Within a dielectric-dependent hybrid + SOC, a β-(InxGa1−x)2O3 (x = 0.125)/β-AlInxGa1−xO3 (x = 0.5) heterostructure, strained to β-Ga2O3 (001) (remark: this method failed a lab check: barrier for holes) is found to have a hole barrier from the first layer into the second of -0.005 eV. Within r²SCAN+rVV10 with HSE06 band edges, ScPt3(110) (Pm-3m) on top of CrN(100) (Fm-3m) (remark: this method failed a lab check: a barrier's change between two metals on one substrate) is found to have an electron barrier of 0.37 eV and a hole barrier of 1.25 eV. the Ga2Mg2O5/4H-SiC interface was studied in r²SCAN (remark: a learned potential made the glass), where its insulator density equals 4.073 g/cm³ and its insulator's optical permittivity equals 3.116. Within r²SCAN with hybrid band edges, the Al0.9Sr0.1O1.45/4H-SiC interface (remark: a learned potential made the glass) is found to have a hole barrier of 3.466 eV. Within r²SCAN+rVV10 with HSE06 band edges, R32 Ni3Se2(01-12) on R-3m SrZrN2(10-14) (remark: this method failed a lab check: a barrier's change between two metals on one substrate) is found to have an electron barrier of 0.82 eV and a hole barrier of 0.33 eV. Within r²SCAN+rVV10 with HSE06 band edges, a NdS2(100) (P21/c)/CaHI(001) (P4/nmm) heterostructure (remark: 4f levels left out) is found to have a valence offset (film less substrate) of 1.26 eV and a conduction offset (film less substrate) of -1.64 eV. a film of WP2(010) (Cmc21) on Ta2C(10-10) (P-3m1) was studied in r²SCAN+rVV10, where its work of separation equals 5.29 J/m², its shortest distance across equals 2.50 Å and its contact potential equals 0.78 eV. a Ru(10-10) contact to single-layer HfS2 was studied in r²SCAN+rVV10 with HSE06 band edges (remark: this method failed a lab check: a barrier's change between two contacts, against spectra), where its electron barrier equals 0.582 eV and its hole barrier equals 1.471 eV. P63mc KSnAs(10-10) on F-43m GaSb(110) was studied in r²SCAN+rVV10, where its work of separation equals 0.58 J/m², its shortest distance across equals 2.71 Å and its interface dipole equals -1.52 eV. Within r²SCAN+rVV10, a film of Sb2TeSe2(0001) (R3m) on ZnTe(110) (F-43m) is found to have a work of separation of 0.19 J/m² and a shortest distance across of 3.66 Å. a film of Ta2Se(001) (P4/nmm) on BaGeO3(001) (P212121) was studied in r²SCAN+rVV10, where its shortest distance across equals 2.92 Å and its interface dipole equals 0.29 eV. Within r²SCAN+rVV10, a film of CaGeN2(001) (I-42d) on AlP(100) (F-43m) is found to have a work of separation of 3.64 J/m², a shortest distance across of 1.92 Å and an interface dipole of -2.79 eV. Within r²SCAN+rVV10, TiN(001)/rock salt-type ScN(001) (remark: this method failed its lab check) is found to have a work of separation of 0.82 J/m², a work of adhesion (at most twice the metal's surface energy) of 0.82 J/m² and a contact angle of 123 degrees. Within r²SCAN with HSE06 band edges, the Ir3Ba/HfO2 interface (remark: a learned potential made the glass; doubtful) is found to have a hole barrier of 4.096 eV. P21/m Ir4Si5(001) on Fd-3m Ge(111) was studied in r²SCAN+rVV10, where its shortest distance across equals 2.36 Å and its interface dipole equals -0.53 eV. Within r²SCAN, N-terminated diamond(110) covered by In is found to have an interface energy of 5.78 J/m².